formula	symmetry	method	electronic contribution to the dielectric constant	min ω$_{opt}$(Γ) [cm⁻¹]	highest phonon frequency at Γ with the non-analytical term correction [cm⁻¹]
NaLuO$_2$	C2/c, no. 15	r2SCAN	3.52	89	589
GaAl$_2$RhO$_6$	R-3, no. 148	r2SCAN	4.59	144	781